Computed values

When Ac2OS2 (space group #14) is calculated with r2SCAN, the mean Ac Bader volume is 23.9 Å3, the mean O Bader volume is 14.6 Å3 and the mean S Bader volume is 31.8 Å3. When Heusler Ni2ZrIn is calculated with r2SCAN, the mean Ni Bader volume is 15.2 Å3, the mean Zr Bader volume is 13.6 Å3 and the mean In Bader volume is 17.6 Å3. We ran r2SCAN on MgNbNiIr (space group #216) and found that its mean Mg Bader volume is 4.9 Å3, its mean Nb Bader volume is 13.7 Å3, its mean Ni Bader volume is 15.4 Å3 and its mean Ir Bader volume is 25.6 Å3. When Sc5Sn3Se (space group #193) is calculated with r2SCAN, the mean Sc Bader volume is 12.7 Å3, the mean Sn Bader volume is 37.7 Å3 and the mean Se Bader volume is 24.9 Å3. When Sc2Pt (space group #62) is calculated with r2SCAN, the mean Sc Bader volume is 12.1 Å3 and the mean Pt Bader volume is 36.7 Å3. We ran r²SCAN+rVV10 on Cm4Po3S4 (space group #12) and found that its average QTAIM atomic volume of Cm is 20.6 Å3, its mean Po Bader volume is 44.3 Å3 and its mean S Bader volume is 28.0 Å3. When ScNiB4 (space group I4/mmm) is calculated with r2SCAN, the mean Sc Bader volume is 10.2 Å3, the mean Ni Bader volume is 11.2 Å3 and the mean B Bader volume is 8.7 Å3. We ran r²SCAN+rVV10 on In2SnGeBr6 (space group #99) and found that its mean In Bader volume is 39.3 Å3, its mean Sn Bader volume is 21.7 Å3, its mean Ge Bader volume is 17.4 Å3 and its mean Br Bader volume is 39.6 Å3. When RbCuHfTe2Se (space group #63) is calculated with r²SCAN+rVV10, the mean Rb Bader volume is 26.8 Å3, the mean Cu Bader volume is 14.5 Å3, the mean Hf Bader volume is 14.4 Å3, the mean Te Bader volume is 40.6 Å3 and the mean Se Bader volume is 29.4 Å3. When Ba2MgAu6Al (space group #166) is calculated with r2SCAN, the mean Ba Bader volume is 28.8 Å3, the mean Mg Bader volume is 6.3 Å3, the mean Au Bader volume is 30.1 Å3 and the mean Al Bader volume is 6.4 Å3. We ran r2SCAN on HfPd3In2 (space group #65) and found that its mean Hf Bader volume is 13.0 Å3, its mean Pd Bader volume is 19.5 Å3 and its mean In Bader volume is 17.6 Å3. When Mn5Pd4Pt (space group #47) is calculated with r2SCAN, the mean Mn Bader volume is 11.2 Å3, the mean Pd Bader volume is 17.8 Å3 and the mean Pt Bader volume is 19.6 Å3. When C13H19NO2 (space group #9) is calculated with r²SCAN+rVV10, the mean C Bader volume is 8.8 Å3, the mean H Bader volume is 6.0 Å3, the mean O Bader volume is 16.9 Å3 and the mean N Bader volume is 9.8 Å3. When CaMgIn2 (space group P4/mmm) is calculated with r2SCAN, the mean Ca Bader volume is 15.6 Å3, the mean Mg Bader volume is 7.7 Å3 and the mean In Bader volume is 38.7 Å3. We ran r²SCAN+rVV10 on Sr2MnAlTe5 (space group #36) and found that its mean Sr Bader volume is 20.7 Å3, its mean Mn Bader volume is 14.4 Å3, its mean Al Bader volume is 8.1 Å3 and its mean Te Bader volume is 44.6 Å3. When Hf3Fe4As4 (space group Pm) is calculated with r2SCAN, the mean Hf Bader volume is 14.0 Å3, the mean Fe Bader volume is 13.0 Å3 and the mean As Bader volume is 21.8 Å3. When La6SnAs2Te3 (space group #12) is calculated with r²SCAN+rVV10, the mean La Bader volume is 24.3 Å3, the mean Sn Bader volume is 42.9 Å3, the mean As Bader volume is 36.9 Å3 and the mean Te Bader volume is 43.2 Å3. When CsNiRuBr6 (space group #149) is calculated with r²SCAN+U+rVV10, the mean Cs Bader volume is 39.4 Å3, the mean Ni Bader volume is 11.1 Å3, the mean Ru Bader volume is 14.7 Å3 and the mean Br Bader volume is 34.0 Å3. When CsRbAuH3 (space group #194) is calculated with r2SCAN, the mean Cs Bader volume is 40.9 Å3, the mean Rb Bader volume is 29.8 Å3, the mean Au Bader volume is 37.2 Å3 and the mean H Bader volume is 12.3 Å3. When La3VN5 (space group I4/mcm) is calculated with r2SCAN, the mean La Bader volume is 18.4 Å3, the mean V Bader volume is 7.7 Å3 and the mean N Bader volume is 14.5 Å3. We ran r2SCAN on KLaTi2O6 (space group C2/c) and found that its mean K Bader volume is 19.6 Å3, its mean La Bader volume is 19.0 Å3, its mean Ti Bader volume is 8.6 Å3 and its mean O Bader volume is 18.4 Å3. We ran r²SCAN+rVV10 on C13H15NO5 (space group #2) and found that its mean C Bader volume is 8.4 Å3, its mean H Bader volume is 6.1 Å3, its mean O Bader volume is 14.0 Å3 and its mean N Bader volume is 13.8 Å3. We ran r²SCAN+rVV10 on Rb3La3US8 (space group #166) and found that its mean Rb Bader volume is 28.8 Å3, its mean La Bader volume is 21.7 Å3, its mean U Bader volume is 19.9 Å3 and its mean S Bader volume is 35.4 Å3. When Tl3POS3 (space group #173) is calculated with r²SCAN+rVV10, the mean Tl Bader volume is 33.1 Å3, the mean P Bader volume is 7.9 Å3, the mean O Bader volume is 15.9 Å3 and the mean S Bader volume is 28.2 Å3. When ScGeMoO6 (space group #102) is calculated with r²SCAN+U, the mean Sc Bader volume is 8.2 Å3, the mean Ge Bader volume is 6.2 Å3, the mean Mo Bader volume is 9.4 Å3 and the mean O Bader volume is 12.2 Å3. We ran r²SCAN+U+rVV10 on RbAgMn2Br6 (space group C2/c) and found that its mean Rb Bader volume is 26.8 Å3, its mean Ag Bader volume is 24.4 Å3, its mean Mn Bader volume is 15.5 Å3 and its mean Br Bader volume is 40.2 Å3. When Rb2CeSc2S6 (space group #12) is calculated with r²SCAN+rVV10, the mean Rb Bader volume is 28.0 Å3, the mean Ce Bader volume is 18.1 Å3, the mean Sc Bader volume is 10.3 Å3 and the mean S Bader volume is 32.1 Å3. We ran r2SCAN on Na3CrH6 (space group #148) and found that its mean Na Bader volume is 9.5 Å3, its mean Cr Bader volume is 11.4 Å3 and its mean H Bader volume is 12.0 Å3. When Hf2Co2In (space group #71) is calculated with r2SCAN, the mean Hf Bader volume is 15.1 Å3, the mean Co Bader volume is 17.1 Å3 and the mean In Bader volume is 20.1 Å3. When BaCuGe2 (space group #166) is calculated with r2SCAN, the mean Ba Bader volume is 28.1 Å3, the mean Cu Bader volume is 16.6 Å3 and the mean Ge Bader volume is 23.4 Å3. When CsBi3S5 (space group #62) is calculated with r²SCAN+rVV10, the mean Cs Bader volume is 38.1 Å3, the mean Bi Bader volume is 22.4 Å3 and the mean S Bader volume is 30.7 Å3. When HgP2 (space group #160) is calculated with r²SCAN+rVV10, the mean Hg Bader volume is 28.8 Å3 and the mean P Bader volume is 19.7 Å3.